Simulation summary

## IrRu$_5$ (P-6m2), Ag$_{Ru}$ defect (site 2 of 3), x_Ag = 20%
WC results
remark: doubtful: the average over energy may be far from the value at the Fermi level itself, and can even change the other way
D(E) averaged from about 0.4 eV below to about 0.4 eV above E$_F$: 0.921 states/eV per atom

## Fe3Co4 (I4mm), Pd substituting for Co (site 3 of 4), 12.5% Pd
DFT-PBEsol results
D(E) averaged from about 0.4 eV below to about 0.4 eV above E$_F$: 0.996 states/eV per atom
spin polarization ratio near the Fermi energy: -60.03 %
net spin magnetization integrated over the cell: 28.26 μB
highest spin moment of any atom: 2.661 μB

## ordered NiSn$_{0.25}$Si$_{0.75}$ (Pmm2)
rSCAN results
D(E) averaged from about 0.4 eV below to about 0.4 eV above E$_F$: 0.308 states/eV per atom

## AgGaMg$_4$Li$_2$ (P4/mmm)
DFT (LDA) results
D(E) averaged from about 0.4 eV below to about 0.4 eV above E$_F$: 0.253 states/eV per atom

## Remeika phase Sn$_{13}$Co$_4$La$_3$, Zn$_{Sn}$ defect (12-fold site), 1 out of 26
DFT-PBE results
D(E) averaged from about 0.4 eV below to about 0.4 eV above E$_F$: 0.405 states/eV per atom

## TaNbW2 (P2/m)
LAK results
D(E) averaged from about 0.4 eV below to about 0.4 eV above E$_F$: 0.690 states/eV per atom

## AlNbTiC (P-3m1)
LAK results
D(E) averaged from about 0.4 eV below to about 0.4 eV above E$_F$: 0.312 states/eV per atom

## CaN$_2$ (I4/mmm), C$_{N}$ defect, 1 out of 16
MS2 results
D(E) averaged from about 0.4 eV below to about 0.4 eV above E$_F$: 0.437 states/eV per atom

## hcp Ni (P63/mmc)
LAK results
D(E) averaged from about 0.4 eV below to about 0.4 eV above E$_F$: 1.138 states/eV per atom
spin polarization ratio near the Fermi energy: -77.57 %
highest spin moment of any atom: 0.791 μB
measured: Ni (fcc, Fm-3m): ordered moment = 0.6 μB (for Ni, 0 K, neutron diffraction)

## AuSb$_2$ (Pa-3), Bi$_{Sb}$ defect, 1 out of 16
DFT-r2SCAN results
D(E) averaged from about 0.4 eV below to about 0.4 eV above E$_F$: 0.404 states/eV per atom

## RuReB$_4$ (P-6m2), neutral C$_{i}$ defect, supercell size: 24 atoms
WC results
D(E) averaged from about 0.4 eV below to about 0.4 eV above E$_F$: 0.237 states/eV per atom

## Pt$_3$Zr$_2$S$_3$Se$_7$ (P3m1)
DFT (LDA) results
D(E) averaged from about 0.4 eV below to about 0.4 eV above E$_F$: 0.166 states/eV per atom

## TiMo2NbS8 (P3m1)
vdW-DF-cx results
D(E) averaged from about 0.4 eV below to about 0.4 eV above E$_F$: 0.305 states/eV per atom

## Sn5Ge3 (P-43m), P substituting for Ge, 1 in 12
DFT-PBEsol results
D(E) averaged from about 0.4 eV below to about 0.4 eV above E$_F$: 0.140 states/eV per atom

## Mo3ReS8 (Pmm2), Br substituting for S (site 1 of 4), 12.5% Br
DFT (LDA) results
D(E) averaged from about 0.4 eV below to about 0.4 eV above E$_F$: 0.442 states/eV per atom

## Re2WMoO12 (P4mm)
DFT-PBEsol results
D(E) averaged from about 0.4 eV below to about 0.4 eV above E$_F$: 0.156 states/eV per atom

## SnPb2CGe2 (P3m1)
DFT-PBE results
D(E) averaged from about 0.4 eV below to about 0.4 eV above E$_F$: 0.241 states/eV per atom

## Ti5Ga3 (P63/mcm), Zn substituting for Ga, 8.33% Zn
DFT-PBE results
D(E) averaged from about 0.4 eV below to about 0.4 eV above E$_F$: 1.013 states/eV per atom

## Si$_4$CGe$_3$ (R3m), Al$_{Si}$ defect (site 1 of 4), x_Al = 6.25%
DFT-r2SCAN results
D(E) averaged from about 0.4 eV below to about 0.4 eV above E$_F$: 0.111 states/eV per atom

## WTaSe$_4$ (P-6m2), P$_{Se}$ defect (next to 3 W), 1 out of 16
DFT-PBEsol results
D(E) averaged from about 0.4 eV below to about 0.4 eV above E$_F$: 0.469 states/eV per atom

## PdIrGe (P4/nmm), neutral Ge$_{Pd}$ defect, supercell size: 24 atoms
DFT-PBEsol results
D(E) averaged from about 0.4 eV below to about 0.4 eV above E$_F$: 0.529 states/eV per atom

## lautite (CuAsS), neutral As$_{i}$ defect, supercell size: 24 atoms
AM05 results
D(E) averaged from about 0.4 eV below to about 0.4 eV above E$_F$: 0.154 states/eV per atom

## Si4Ge3Sn (P3m1), Bi substituting for Sn, 1 in 4
optB86b-vdW results
D(E) averaged from about 0.4 eV below to about 0.4 eV above E$_F$: 0.164 states/eV per atom

## NbRu3 (P4/mmm), Cu substituting for Ru (site 2 of 2), under -1.6% of biaxial strain in the (001) plane, 8.33% Cu
DFT (LDA) results
D(E) averaged from about 0.4 eV below to about 0.4 eV above E$_F$: 0.945 states/eV per atom

## AlGaAu (I-4m2), ε$_{biaxial}$ = +4.5%, strain plane (001)
DFT-PBEsol results
D(E) averaged from about 0.4 eV below to about 0.4 eV above E$_F$: 0.299 states/eV per atom

## MoNbCSi (P3m1)
DFT-r2SCAN results
remark: doubtful: the average over energy may be far from the value at the Fermi level itself, and can even change the other way
D(E) averaged from about 0.4 eV below to about 0.4 eV above E$_F$: 0.584 states/eV per atom

## PbSiGeC (I2$_1$2$_1$2$_1$)
optB88-vdW results
D(E) averaged from about 0.4 eV below to about 0.4 eV above E$_F$: 0.130 states/eV per atom

## NiPdCo (P3m1), Ag$_{Ni}$ defect, x_Ag = 11.1%
DFT-PBEsol results
D(E) averaged from about 0.4 eV below to about 0.4 eV above E$_F$: 1.195 states/eV per atom
spin polarization ratio near the Fermi energy: -67.70 %
net spin magnetization integrated over the cell: 24.25 μB
highest spin moment of any atom: 1.834 μB

## Cu$_6$PtPd (Fm-3m)
DFT-PBE results
D(E) averaged from about 0.4 eV below to about 0.4 eV above E$_F$: 0.398 states/eV per atom
Hill-averaged shear modulus G$_H$: 51.07 GPa
VRH-averaged elastic modulus E: 138.4 GPa
ω$_{max}$(Γ) of the simulation cell: 241.1 cm^-1
mixing energy relative to PtCu$_3$ and PdCu$_3$ in the Pm-3m structure: -4.913 meV per atom

## rock-salt TiC (Fm-3m)
revTPSS results
D(E) averaged from about 0.4 eV below to about 0.4 eV above E$_F$: 0.158 states/eV per atom

## AgAuCd$_2$ (Fm-3m)
AM05 results
D(E) averaged from about 0.4 eV below to about 0.4 eV above E$_F$: 0.233 states/eV per atom

## TaWS2Se2 (P-6m2), Nb substituting for Ta, 1 in 4
PBE+D3(BJ) results
remark: doubtful
D(E) averaged from about 0.4 eV below to about 0.4 eV above E$_F$: 0.386 states/eV per atom